crystal  case  functional  remark  result
the reaction Mo(NH3)F* → MoF* + NH3* on Mo/N-terminated β-Mo2N(001)  -  rev-vdW-DF2  this method missed its lab check  activation barrier from the adsorbed reactant 0.27 eV
surface decomposition of SiI3N(CH3)2* to SiI2N(CH3)2* + I* on the Si termination of NbSi2(10-12)  -  r²SCAN+rVV10//rev-vdW-DF2  the same calculation in rev-vdW-DF2 missed its lab check; further bonds break past the saddle  activation barrier from the adsorbed reactant 0.18 eV; energy of the transition state relative to the gas-phase reactant -0.86 eV
decomposition of adsorbed SiH2OCH(CH2N(CH3)2)(CH3) to adsorbed 1-dimethylamino-2-propoxide and adsorbed SiH2 on Ni(111)  dmap: 1-dimethylamino-2-propoxide  optB88-vdW//rev-vdW-DF2  the same calculation in rev-vdW-DF2 missed its lab check  activation barrier from the adsorbed reactant 0.81 eV
Al(C2H5)2Br* ⟶ Al(C2H5)2* + Br* at the Al-terminated (110) facet of γ-phase TiAl  -  rev-vdW-DF2  this method missed its lab check; a reactant or product has no intact minimum; further bonds break past the saddle  activation barrier from the adsorbed reactant 0.13 eV; energy of the transition state relative to the gas-phase reactant -1.39 eV